{"formula": "β-Si3N4(0001) with 6.0 NH2 and 6.0 NH per nm²", "case": "reaction Ga-N-H* + SiH2Cl2 → Ga-N-SiH2Cl* + HCl (next cycle's ligand exchange; following N-H* + GaMe3 → N-GaMe2* + CH4 and then N-GaMe2* + NH3 → N-GaMe(NH2)* + CH4 and then N-GaMe(NH2)* + NH3 → N-Ga(NH2)2* + CH4; the grafted Ga is bonded to one N and one NH2 of the surface), 1.50 nm² cell", "xc": "r2SCAN+rVV10", "remark": "this method missed its lab check on barriers; a higher saddle may lie on the way", "activation energy from the adsorbed state [eV]": 1.10, "E(TS) − E(separated reactants) [eV]": -0.32, "E_a,rev from an intermediate [eV]": 1.05, "overall kinetic barrier (largest E_later − E_earlier over all pairs of states, counting desorption) [eV]": 1.36}
{"formula": "SiO2(101) (α-cristobalite, 4.9 single silanols/nm²)", "case": "band of the Si-O stretch of OH bonded to Si (mixed with the bend of OH bonded to Si; motion of the slab's own bonds; 5 modes per cell) at the reacting site before the step O-H* + HfCp(NMe2)3 → O-Hf(NMe2)3* + CpH, slab model with a cell area of 1.6 nm²", "xc": "r2SCAN+rVV10", "remark": "such values missed their lab check in r2SCAN+rVV10", "intensity-weighted average harmonic wavenumber [cm-1]": 915, "harmonic frequency with H replaced by D [cm-1]": 873}